crystal  case  theory  remark  ⁶³Cu A-tensor eigenvalue with the smallest absolute value [MHz]  principal value of A(⁶³Cu) with the second-largest magnitude [MHz]  ⁶³Cu hyperfine A-tensor eigenvalue with the largest absolute value [MHz]  core-polarization contribution to the isotropic hyperfine coupling constant of ⁶³Cu [MHz]
B4 zinc oxide  copper-gallium pair (Cu_{Zn}–Ga_{Zn}), charge +1, spin 1/2, about C1 symmetry, nucleus: Cu with 4 O at 1.91 to 2.20 Å, part of the defect and with the most spin  HSE06  transition-metal guests' couplings missed their lab check; much of the isotropic part may be the PAW potential's error; the orbital term is left out, and may be large  -8.17  106  -819  -242